Calculated properties

Calculations on orthorhombic Gd2GeO5 (Pnma) with r2SCAN meta-GGA yield an average on-site harmonic force constant for gadolinium of 219 N/m, an average on-site harmonic force constant for germanium of 476 N/m and an average on-site harmonic force constant for oxygen of 205 N/m. With r2SCAN meta-GGA, we obtain for Heusler Co2ZrSn an average on-site harmonic force constant for cobalt of 113 N/m, an average on-site harmonic force constant for zirconium of 198 N/m and an average on-site harmonic force constant for tin of 174 N/m. With r2SCAN meta-GGA, we obtain for triclinic Sr2RhIrO8 (P-1) an average on-site harmonic force constant for strontium of 102 N/m, an average on-site harmonic force constant for rhodium of 553 N/m, an average on-site harmonic force constant for iridium of 773 N/m and an average on-site harmonic force constant for oxygen of 207 N/m. Calculations on hexagonal LiBaP (P63/mmc) with r2SCAN+rVV10 yield an average on-site harmonic force constant for lithium of 44 N/m, an average on-site harmonic force constant for barium of 63 N/m and an average on-site harmonic force constant for phosphorus of 70 N/m. Calculations on Ag2CdSiSe2S2 (Fmm2) with r2SCAN meta-GGA yield an average on-site harmonic force constant for silver of 47 N/m, an average on-site harmonic force constant for cadmium of 78 N/m, an average on-site harmonic force constant for silicon of 249 N/m, an average on-site harmonic force constant for selenium of 133 N/m and an average on-site harmonic force constant for sulfur of 143 N/m. Calculations on rhombohedral Ca2BiZrO6 (R3) with r2SCAN meta-GGA yield an average on-site harmonic force constant for calcium of 130 N/m, an average on-site harmonic force constant for bismuth of 266 N/m, an average on-site harmonic force constant for zirconium of 300 N/m and an average on-site harmonic force constant for oxygen of 135 N/m. With r2SCAN meta-GGA, we obtain for triclinic Li8NbO6 (P-1) an average on-site harmonic force constant for lithium of 91 N/m, an average on-site harmonic force constant for niobium of 407 N/m and an average on-site harmonic force constant for oxygen of 171 N/m. Calculations on L-antimony(III) oxide fluoride with r2SCAN+rVV10 yield an average on-site harmonic force constant for antimony of 301 N/m, an average on-site harmonic force constant for oxygen of 208 N/m and an average on-site harmonic force constant for fluorine of 105 N/m. With r2SCAN meta-GGA, we obtain for rhombohedral samarium oxide fluoride (R-3m) an average on-site harmonic force constant for samarium of 234 N/m, an average on-site harmonic force constant for oxygen of 176 N/m and an average on-site harmonic force constant for fluorine of 92 N/m. With r2SCAN meta-GGA, we obtain for rhombohedral Al6C3N2 (R-3m) an average on-site harmonic force constant for aluminum of 280 N/m, an average on-site harmonic force constant for carbon of 335 N/m and an average on-site harmonic force constant for nitrogen of 264 N/m. With r2SCAN+U, we obtain for trigonal BaMnIrO6 (P312) an average on-site harmonic force constant for barium of 81 N/m, an average on-site harmonic force constant for manganese of 412 N/m, an average on-site harmonic force constant for iridium of 720 N/m and an average on-site harmonic force constant for oxygen of 218 N/m. With r2SCAN meta-GGA, we obtain for bcc potassium metal an average on-site harmonic force constant for potassium of 7 N/m. Calculations on monoclinic K2VO2(PO4) (P21/c) with r2SCAN meta-GGA yield an average on-site harmonic force constant for potassium of 39 N/m, an average on-site harmonic force constant for vanadium of 726 N/m, an average on-site harmonic force constant for phosphorus of 1012 N/m and an average on-site harmonic force constant for oxygen of 314 N/m. Calculations on triclinic CaAg2ZnF8 (P-1) with r2SCAN meta-GGA yield an average on-site harmonic force constant for silver of 220 N/m, an average on-site harmonic force constant for calcium of 139 N/m, an average on-site harmonic force constant for zinc of 163 N/m and an average on-site harmonic force constant for fluorine of 93 N/m. With r2SCAN meta-GGA, we obtain for monoclinic Bi5CuS8 (C2) an average on-site harmonic force constant for bismuth of 95 N/m, an average on-site harmonic force constant for copper of 47 N/m and an average on-site harmonic force constant for sulfur of 86 N/m. With r2SCAN meta-GGA, we obtain for monoclinic Ca3Al2As4 (C2/c) an average on-site harmonic force constant for calcium of 67 N/m, an average on-site harmonic force constant for aluminum of 144 N/m and an average on-site harmonic force constant for arsenic of 124 N/m.